Task: estimate the DD-PBE0 on HSE06 geometries result for a Sc-for-Ga substitution complexed with a Mn-for-Ga substitution in alpha-GaN (charge 0, spin 2, about Cs symmetry, nucleus: Ga with 4 N at 1.92 to 1.95 Å, 3.22 Å from the atom with the most spin, mean of 2 alike).
Answer: CQ(⁶⁹Ga) 3.03 MHz and integrated spin magnetization in the atom's Voronoi volume 0.013 electrons

Q: What does PBEsol on HSE06 geometries give for an interstitial Li atom complexed with a Zn-for-Ga substitution in β-Ga2O3 in C2/m, #12 (charge +1, spin 1/2, on the Ga site with 4 O at a mean 1.84 Å, about C1 symmetry, nucleus: Ga with 4 O at 1.82 to 1.89 Å, 3.24 Å from the atom with the most spin)?
A: The CQ(⁶⁹Ga) is 23.1 MHz and the integrated spin magnetization in the atom's Voronoi volume is -0.001 electrons.